orthorhombic silicon carbodiimide nitride (Si2CN4) [#41], substitutional Pb impurity at the C site; r2SCAN; minimum Pb–N interatomic distance in charge state -2 2.04 Å; off-center displacement of Pb (charge state -2) 0.86 Å; minimum Pb–N interatomic distance in charge state -3 2.07 Å; off-center displacement of Pb (charge state -3) 0.95 Å